{"formula": "InB₃N₄", "sg": "P3m1", "xc": "HSE12s", "calculated E_gap [eV]": 1.1}
{"formula": "Sc₂CoSiGe", "sg": "C2/m", "case": "(010) face, 3.9 Å slab", "xc": "r2SCAN meta-GGA", "calculated E_gap [eV]": 0.0}
{"formula": "CoPd3", "sg": "I4/mmm", "case": "(100) surface, 5.7 Å film", "xc": "DFT-LDA", "calculated E_gap [eV]": 0.0}
{"formula": "Pb2CdSnTe4", "sg": "P4mm", "case": "(110) surface, 6.3 Å film", "xc": "DFT-LDA", "calculated E_gap [eV]": 0.2}
{"formula": "Pb3CdSeTe3", "sg": "Cm", "xc": "HSE06 hybrid DFT", "calculated E_gap [eV]": 1.0}
{"formula": "CrWB₈", "sg": "Pmmm", "xc": "HSE06 hybrid DFT", "calculated E_gap [eV]": 0.0}
{"formula": "SnGeS₂Se₂", "sg": "P222", "xc": "r²SCAN50", "calculated E_gap [eV]": 4.9}
{"formula": "BaZrPd₂Sb₂", "sg": "P3̄m1", "case": "(101̄0) face, 11.8 Å slab", "xc": "DFT (PBEsol)", "calculated E_gap [eV]": 0.0}